| Crystal | Space group | System | Theory | Result |
|---|---|---|---|---|
| orthorhombic Au2Ni2Se5 | No. 29 | - | r2SCAN+rVV10 | max. atomic moment 1.20 μ_B; magnetization 0.00 T; magnitude of the spin polarisation P at the Fermi energy 0.00 % |
| tetragonal Sr4Sb2Te | No. 122 | - | r2SCAN+rVV10 | modulus of rigidity 23 GPa; modulus of elasticity in tension 57 GPa |
| monoclinic V2ScO6 | No. 8 | start: r²SCAN+U | DFT (r2SCAN+U) | Eg (r2SCAN+U starting point of G0W0) 0.62 eV |
| monoclinic FeSi2O6 | No. 15 | double counting: following, bands: pbesol, kelvin: 600 | PBEsol+DMFT at 600 K, paramagnetic | DMFT band gap in the paramagnetic phase 1.1 eV; largest long-time local moment (z component, paramagnetic DMFT) 3.85 μ_B; maximum instantaneous local moment along a single axis (DMFT) 3.96 μ_B |
| monoclinic MgY2Se4 | No. 12 | - | r2SCAN+rVV10 | density ρ 4.69 g/cm^3; energy relative to competing phases 17 meV per atom; cohesive energy per atom 5.01 eV per atom |
| orthorhombic PtZr2Sb4 | No. 63 | - | r2SCAN+rVV10 | ΔHf -0.7 eV per atom |
| orthorhombic V2LiO4 | No. 74 | - | r2SCAN+U | magnetic moment per atom 0.0 μ_B/atom |
| orthorhombic VO | No. 59 | - | HSEsol | magnetic moment per atom 0.0 μ_B/atom |